crystal  symmetry  case  method  remark  E_surf [J/m²]  expt.
(10-11) Co6TiGe6 surface  P6/mmm  3.8 Å film  DFT (r2SCAN)  doubtful: it includes the strain energy of another functional's geometry  1.6  -
(010) M'-yttrium tantalate surface  P2/c  11.1 Å film  DFT (PBE)  -  0.6  -
(100) Al5Co2 surface  C2/m  8.4 Å film  MACE-MPA-0 (machine-learned potential)  -  1.4  -
SnSi2  I4/mmm  (110) surface, 11.8 Å film  SCAN  doubtful: it includes the strain energy of another functional's geometry  0.5  -
(001) ordered In0.5Ga0.5Bi surface  P-4m2  19.1 Å film  PBE+D3(BJ)  doubtful: it includes the strain energy of another functional's geometry  0.5  -
(110) MoWTa surface  I4mm  9.0 Å film  EAM (force field)  -  2.2  -
(010) VNbAs4 surface  Cm  10.1 Å film  WC  doubtful: it includes the strain energy of another functional's geometry  1.7  -
(110) zinc-blende indium(III) phosphide surface  -  6.3 Å film  PET-MAD-S 1.6 (machine-learned potential)  -  0.8  surface energy = 0.86 J/m² (single crystal, (110) face, indentation bend fracture)